First-principles data

compound, system, method, remark, base-10 logarithm of the forward reaction rate constant in s⁻¹ at 200 °C, base-10 logarithm of the forward reaction rate constant in s⁻¹ at 300 °C, base-10 logarithm of the forward reaction rate constant in s⁻¹ at 400 °C
reaction Rh(Me-amd)(CO)2* → Rh(Me-amd)(CO)* + CO* on Rh(111) precovered with 10.2 Si per nm², "1.57 nm² cell, Me-amd: N,N'-dimethylacetamidinate", harmonic transition-state theory on RPBE//rev-vdW-DF2, "the surface itself rearranges; the barrier may be too high, as the path starts above the reactants' lowest state; may be too fast, as any rise to the separated fragments isn't counted", 3.1, 4.8, 5.9